Calculated properties

oxygen interstitial close to the amorphous ZrO2/amorphous Al2O3 interface, 5.1 Å inside a-Al2O3 from interface 2, coordinated by 2 O (q = +2) or 3 Al (q = -2)
functional: r2SCAN
remark: one site in one model; one charge is only metastable; the glass itself may hold the carrier; the defect moves or rebonds away from this site; its depth differs with its charge; the same calculation in HSE06 missed its lab check
E(+2/0) − EV, with EV of amorphous ZrO2: 0.33 eV
E(+1/0) − EV, with EV of amorphous ZrO2: 0.22 eV

an O vacancy near the interface of amorphous ZrO2 on amorphous SiO2, 5.6 Å into the amorphous SiO2 from interface 2, at a site bonded to 2 Si
functional: r2SCAN
remark: one site in one model; a metastable level in HSE06; includes a wider rearrangement of the stack; the same calculation in HSE06 missed its lab check
E(+1/0) − EV, with EV of amorphous ZrO2: 1.53 eV